First-principles data

gaseous SF3, name: sulfur trifluoride by ωB97M-V//ωB97X-D3(BJ) => cation energy change on optimisation from the neutral molecule's geometry -2.97 eV, ΔE for anion relaxation from the neutral equilibrium structure -0.78 eV
gaseous GeH3(iPr), name: isopropylgermane by ωB97M-V//ωB97X-D3(BJ) => cation energy change on optimisation from the neutral molecule's geometry -0.99 eV
gaseous FeCp(CO), name: carbonyl(cyclopentadienyl)iron by ωB97M-V//ωB97X-D3(BJ) (remark: a ground state's spin is unsure) => cation energy change on optimisation from the neutral molecule's geometry -0.43 eV
gaseous GaH2(SiMe3), name: dihydrido(trimethylsilyl)gallium by ωB97M-V//ωB97X-D3(BJ) => cation energy change on optimisation from the neutral molecule's geometry -0.87 eV, ΔE for anion relaxation from the neutral equilibrium structure -0.16 eV
gaseous CH2NH2, name: aminomethyl radical by ωB97M-V//ωB97X-D3(BJ) => cation energy change on optimisation from the neutral molecule's geometry -0.88 eV
gaseous SnO, name: tin monoxide by ωB97M-V//ωB97X-D3(BJ) => cation energy change on optimisation from the neutral molecule's geometry -0.38 eV, ΔE for anion relaxation from the neutral equilibrium structure -0.07 eV
gaseous AsH2(NMe2), name: (dimethylamino)arsine by ωB97M-V//ωB97X-D3(BJ) => cation energy change on optimisation from the neutral molecule's geometry -0.76 eV
gaseous ZnMe2(PH3), name: dimethyl(phosphine)zinc by ωB97M-V//ωB97X-D3(BJ) => cation energy change on optimisation from the neutral molecule's geometry -1.01 eV
gaseous Ag(dmae), name: (2-dimethylaminoethoxo)silver by ωB97M-V//ωB97X-D3(BJ) => cation energy change on optimisation from the neutral molecule's geometry -0.28 eV, anion relaxation energy, E(rearranged minimum) − E(neutral geometry) -0.27 eV
gaseous Mo(NtBu)F, name: (tert-butylimido)fluoromolybdenum by ωB97M-V//ωB97X-D3(BJ) => cation energy change on optimisation from the neutral molecule's geometry -0.29 eV, ΔE for anion relaxation from the neutral equilibrium structure -0.06 eV
gaseous ZnPh2, name: diphenylzinc by ωB97M-V//ωB97X-D3(BJ) => cation energy change on optimisation from the neutral molecule's geometry -0.26 eV
gaseous ReO3, name: rhenium trioxide by ωB97M-V//ωB97X-D3(BJ) => cation energy change on optimisation from the neutral molecule's geometry -0.56 eV, ΔE for anion relaxation from the neutral equilibrium structure -0.27 eV
gaseous GaO(OH), name: hydroxooxogallium by ωB97M-V//ωB97X-D3(BJ) => cation energy change on optimisation from the neutral molecule's geometry -0.22 eV, ΔE for anion relaxation from the neutral equilibrium structure -0.75 eV
gaseous InMe(nPr), name: methyl(propyl)indium by ωB97M-V//ωB97X-D3(BJ) => cation energy change on optimisation from the neutral molecule's geometry -1.05 eV, ΔE for anion relaxation from the neutral equilibrium structure -0.39 eV
gaseous ZrClBr3, name: tribromochlorozirconium by ωB97M-V//ωB97X-D3(BJ) => cation energy change on optimisation from the neutral molecule's geometry -0.58 eV, ΔE for anion relaxation from the neutral equilibrium structure -0.48 eV
gaseous Ti(NEt2)2, name: bis(diethylamido)titanium by ωB97M-V//ωB97X-D3(BJ) => change in cation energy upon geometry optimization from the neutral structure (cation rearranges) -0.55 eV